DFT results

TiSn₂ (Fddd, orthorhombic), neutral Sn vacancy (V_Sn) (4-fold site), 36-atom supercell
functional: r2SCAN+SOC
D(E) averaged from about 0.4 eV below to about 0.4 eV above E_F: 0.699 states/eV per atom

Hf₃Zr₂TiN₆ (P-3m1, trigonal)
functional: r2SCAN+D3(BJ)+SOC
D(E) averaged from about 0.4 eV below to about 0.4 eV above E_F: 0.317 states/eV per atom

Mg2RhAl4Ge2 (C2/m), Sn substituting for Al, 1 in 16
functional: HSE06
remark: doubtful: it includes the strain energy of another functional's geometry
substitution energy E_sub: 1.4 eV

Nb₂W₂Mo (Fmm2, orthorhombic), (110) surface plane, film thickness 5.2 Å
functional: HISS
D(E) averaged from about 0.2 eV below to about 0.2 eV above E_F: 0.695 states/eV per atom